Calculated properties

- Mg8Ag6Zn in R-3, no. 148: r²SCAN nearest-neighbour bond length d(Ag–Zn) 2.69 Å, nearest-neighbour bond length d(Mg–Ag) 2.79 Å
- C4H14I6N2Pb in P2_1/c, no. 14: r²SCAN+rVV10 nearest-neighbour bond length d(N–H) 1.03 Å, nearest-neighbour bond length d(H–C) 1.09 Å, nearest-neighbour bond length d(C–I) 2.15 Å, nearest-neighbour bond length d(H–I) 2.53 Å, nearest-neighbour bond length d(Pb–I) 3.19 Å
- BaAg2In9 in P6/mmm, no. 191: r²SCAN nearest-neighbour bond length d(Ag–In) 2.68 Å, nearest-neighbour bond length d(Ba–In) 3.90 Å
- La4BiTe3 in Cmmm: r²SCAN+rVV10 nearest-neighbour bond length d(La–Bi) 3.25 Å, nearest-neighbour bond length d(La–Te) 3.25 Å
- RbPu3I8 in R-3m, no. 166: r²SCAN+rVV10 nearest-neighbour bond length d(Pu–I) 3.18 Å, nearest-neighbour bond length d(Rb–I) 3.47 Å
- Ba2YbPuO6 in C2/m, no. 12: r²SCAN nearest-neighbour bond length d(Pu–O) 2.13 Å, nearest-neighbour bond length d(Yb–O) 2.21 Å, nearest-neighbour bond length d(Ba–O) 2.71 Å
- Y3AlS in Pnma, no. 62: r²SCAN+rVV10 nearest-neighbour bond length d(Y–S) 2.67 Å, nearest-neighbour bond length d(Y–Al) 3.16 Å
- YScAsSe in R3m, no. 160: r²SCAN nearest-neighbour bond length d(Sc–As) 2.67 Å, nearest-neighbour bond length d(Y–As) 2.84 Å, nearest-neighbour bond length d(Sc–Se) 2.86 Å
- TlSmW2O8 in C2/c, no. 15: r²SCAN nearest-neighbour bond length d(W–O) 1.78 Å, nearest-neighbour bond length d(Sm–O) 2.35 Å, nearest-neighbour bond length d(Tl–O) 2.83 Å
- Ag2ZnGa8 in C2/m, no. 12: r²SCAN nearest-neighbour bond length d(Ag–Ga) 2.64 Å, NN Ga–Ga separation 2.65 Å, nearest-neighbour bond length d(Zn–Ga) 2.70 Å
- Tl2Y2US6 in C2/m, no. 12: r²SCAN+rVV10 nearest-neighbour bond length d(U–S) 2.70 Å, nearest-neighbour bond length d(Y–S) 2.73 Å, nearest-neighbour bond length d(Tl–S) 3.22 Å
- Fe3CrV2(PO4)6 in P1, no. 1: r²SCAN+U nearest-neighbour bond length d(P–O) 1.50 Å, nearest-neighbour bond length d(Fe–O) 1.90 Å, nearest-neighbour bond length d(Cr–O) 1.92 Å, nearest-neighbour bond length d(V–O) 2.03 Å
- RuHBr4 in C2/c, no. 15: r²SCAN+rVV10 nearest-neighbour bond length d(H–Br) 1.71 Å, nearest-neighbour bond length d(Ru–Br) 2.48 Å
- YCo2P2 in P-3m1: r²SCAN nearest-neighbour bond length d(Co–P) 2.17 Å, nearest-neighbour bond length d(Y–P) 2.83 Å
- Fr2AuSbCl6 in Fm-3m, no. 225: r²SCAN+rVV10 nearest-neighbour bond length d(Sb–Cl) 2.65 Å, nearest-neighbour bond length d(Au–Cl) 2.67 Å, nearest-neighbour bond length d(Fr–Cl) 3.76 Å
- CsRb4CuP2 in P63/mmc: r²SCAN+rVV10 nearest-neighbour bond length d(Cu–P) 2.22 Å, nearest-neighbour bond length d(Rb–P) 3.34 Å, nearest-neighbour bond length d(Cs–Cu) 3.41 Å
- CaAgSn in P-6m2, no. 187: r²SCAN nearest-neighbour bond length d(Ag–Sn) 2.79 Å, nearest-neighbour bond length d(Ca–Ag) 3.33 Å
- ErCuSn in P63/mmc: r²SCAN nearest-neighbour bond length d(Cu–Sn) 2.57 Å, nearest-neighbour bond length d(Er–Cu) 3.16 Å
- PbCd2F8 in I-42m, no. 121: r²SCAN nearest-neighbour bond length d(Pb–F) 2.07 Å, nearest-neighbour bond length d(Cd–F) 2.17 Å
- C7H12Cl3NO4S in P-1, no. 2: r²SCAN+rVV10 nearest-neighbour bond length d(C–S) 1.81 Å
- Ce2Re3Si5 in P4/mnc, no. 128: r²SCAN nearest-neighbour bond length d(Re–Si) 2.48 Å, nearest-neighbour bond length d(Ce–Si) 2.90 Å
- La8CoMn7O24 in Pm-3m, no. 221: r²SCAN+U nearest-neighbour bond length d(Co–O) 1.93 Å, nearest-neighbour bond length d(Mn–O) 1.94 Å, nearest-neighbour bond length d(La–O) 2.72 Å
- Rb3Y3TiSe8 in R-3m, no. 166: r²SCAN+rVV10 nearest-neighbour bond length d(Ti–Se) 2.63 Å, nearest-neighbour bond length d(Y–Se) 2.84 Å, nearest-neighbour bond length d(Rb–Se) 3.38 Å
- Au7GaBi2 in P-4m2: r²SCAN NN Au–Au separation 2.75 Å, nearest-neighbour bond length d(Au–Ga) 2.75 Å, nearest-neighbour bond length d(Au–Bi) 3.07 Å